Formula & Space group & System & Functional & Isotropic HFCC for ¹³C [MHz] & b(¹³C) (where A∥ = a + 2b) [MHz] & Site spin magnetisation (Voronoi-cell integration) [electrons] \\
\hline
4H-SiC & P63mc & vacancy of C next to a vacancy of C, 4H polytype, charge +1, spin 1/2, on the hexagonal site of C and the quasi-cubic site of C, about Cs symmetry, nucleus: C with 4 Si at 1.88 to 1.89 Å, 4.69 Å from the atom with the most spin, mean of 2 alike & PBEsol on HSE06 geometries & 6.67 & 1.29 & 0.012 \\